{"compound": "CH2CH on the Hf/N-terminated (100) surface of HfN", "method": "rev-vdW-DF2", "remark": "the program warned about an electronic state", "closest C(ads)–Hf(surf) contact [Å]": 2.34, "longest intra-adsorbate C-H bond length [Å]": 1.11, "d(C–C) in the adsorbate [Å]": 1.37}
{"compound": "InMe3 adsorbed on bare monoclinic HfO2(001)", "system": "adsorbed without dissociation, 0.95/nm²", "method": "r²SCAN+rVV10", "remark": "the surface is metastable, as it has a lower form", "shortest bond length between an C atom of the adsorbate and an Hf atom of the surface [Å]": 2.38, "shortest bond length between an In atom of the adsorbate and an O atom of the surface [Å]": 2.14, "largest In-C bond length change, adsorbed minus free molecule [Å]": 0.307, "largest C-H bond length change, adsorbed minus free molecule [Å]": 0.014}